Yb-doped monoclinic HfO2 (P21/c) with Yb on 18.8% of cation sites and charge-compensating vacancies on 4.69% of O sites, cell and ions relaxed to zero stress, single Hf26Yb6O61 SQS cell
functional: r2SCAN+rVV10
εr^S (static, mean): 16.4
lowest principal static dielectric constant at constant strain: 14.6
intermediate principal static dielectric constant (strain-clamped): 16.8
highest principal static relative permittivity at constant strain: 17.8

polar o-Hf0.25Zr0.75O2 with 3.12% of the cations replaced by Sr and 1.56% of the O sites left vacant as compensation, cell and ions relaxed to zero stress, single Zr24Hf7SrO63 SQS cell
functional: DFT (PBEsol)
εr^S (static, mean): 25.6
static dielectric constant along the long a axis at fixed strain: 22.2
static dielectric constant along b at fixed strain: 27.3
low-frequency dielectric constant along [001], the polar axis, at constant strain: 27.1